DFT results

## monoclinic As2Se3 [P21/c], Zr on As's site, on the 4e site with 3 Se neighbours at a mean 2.42 Å
r2SCAN+rVV10 results
remark: this charge state isn't settled
nearest-neighbor Zr-Se distance (charge state +1): 2.61 angstrom
Zr dopant offset from the lattice site at q = +1: 0.76 angstrom
nearest-neighbor Zr-Se distance (charge state 0): 2.63 angstrom
Zr dopant offset from the lattice site at q = 0: 0.78 angstrom
nearest-neighbor Zr-Se distance (charge state -2): 2.63 angstrom
Zr dopant offset from the lattice site at q = -2: 0.69 angstrom

## substitutional Zr on the W site next to Se vacancy in freestanding 2H-WSe2 monolayer
HSE06 hybrid DFT results
remark: such sites, shapes and spins missed their lab check
Zr–Se bond length to the nearest neighbor (q = +1): 2.64 angstrom
net Bader charge of Zr in the +1 charge state: 1.75 e
Zr–Se bond length to the nearest neighbor (q = 0): 2.63 angstrom
net Bader charge of Zr in the 0 charge state: 1.73 e
net spin polarization N_↑ − N_↓ in the -1 charge state: 1 μB
Zr–Se bond length to the nearest neighbor (q = -1): 2.61 angstrom